cubic W (tungsten) [Im-3m, #229], impurity-diffusion jump of one tantalum atom into a neighboring tungsten vacancy, d = 2.74 Å, Δ(x, y, z) = (0.5, 0.5, 0.5) in fractional coordinates; LAK + a wind-force scattering model (remark: the same calculation in r2SCAN missed its lab check; its sign is often wrong in transition metals); electron-wind coefficient K, the wind's effective charge times the resistivity (negative if pushed along the electron flow) (current along the jump): 42 μΩ cm
cubic Mo (molybdenum) [Im-3m, #229], impurity-diffusion jump of one palladium atom into a neighboring molybdenum vacancy, d = 2.73 Å, Δ(x, y, z) = (0.5, 0.5, 0.5) in fractional coordinates; r²SCAN + a wind-force scattering model (remark: this method missed its lab check; its sign is often wrong in transition metals); electron-wind coefficient K, the wind's effective charge times the resistivity (negative if pushed along the electron flow) (current along the jump): -145 μΩ cm
hexagonal Ru (ruthenium) [P63/mmc, #194], impurity-diffusion jump of one zinc atom into a neighboring ruthenium vacancy, d = 2.7 Å, Δ(x, y, z) = (1, 1, 0) in fractional coordinates; r²SCAN + a wind-force scattering model (remark: this method missed its lab check; its sign is often wrong in transition metals); electron-wind coefficient K, the wind's effective charge times the resistivity (negative if pushed along the electron flow) (current along the jump): 37 μΩ cm
Cu [Fm-3m], jump of one solute Ge atom into a neighboring Cu vacancy, 2.53 Å jump with fractional vector 0, 0.5, 0.5; PBEsol + a wind-force scattering model (remark: the same calculation in r2SCAN missed its lab check); electron-wind coefficient K, the wind's effective charge times the resistivity (negative if pushed along the electron flow) (current along the jump): -293 μΩ cm